First-principles data

K2Dy4Cu4S9 (space group C2/m) / DFT-r2SCAN / density 5.26 g/cm³ / energy above competing phases 2 meV/atom
cubic LuZrIr2 (space group Fm-3m) / DFT-r2SCAN / formation energy -0.92 eV/atom
cubic FeP3 (space group Im-3) / DFT-r2SCAN / formation energy -0.29 eV/atom
stishovite (SiO2) (space group P42/mnm) / DFT-HSE06 / magnetic moment 0.00 μB/atom
tetragonal BeB2S4 (space group I-42m) / r²SCAN, at 300 K with vibrations / volume at 300 K with vibrations by r2SCAN 14.15 Å³ per atom
defect chalcopyrite CdIn2Te4 / r²SCAN+rVV10 / density 5.73 g/cm³ / energy above competing phases -18 meV/atom / cohesive energy 2.85 eV/atom [experiment: density = 5.9 g/cm³ (defect chalcopyrite)]
tetragonal Ni12P5 / DFT-r2SCAN / formation energy -0.48 eV/atom
monoclinic Cs2SrTa2O7 (space group C2/c) / DFT-r2SCAN / formation energy -2.85 eV/atom